First-principles data

* InNb6Ti in Pm-3: PBEsol bulk modulus B_0 169 GPa
* Mn3MgSTe3 in C2: r2SCAN bulk modulus B_0 42 GPa
* Ru2SrBGe2 in P4/mmm: PET-OMAD-S (machine-learned potential) bulk modulus B_0 126 GPa
* NiGeN2 in P63/mmc: PET-OMat-S (machine-learned potential) bulk modulus B_0 169 GPa
* Li2PbSnS2Se2 in C2: PBEsol bulk modulus B_0 32 GPa
* Zn2La3Si in Cmmm: PBEsol bulk modulus B_0 57 GPa
* CdCuCsS2 in Cmme: PBEsol bulk modulus B_0 23 GPa
* V2CGe in R3m: PBEsol bulk modulus B_0 203 GPa [experiment: V2CGe (MAX phase, P63/mmc): bulk modulus 165 GPa]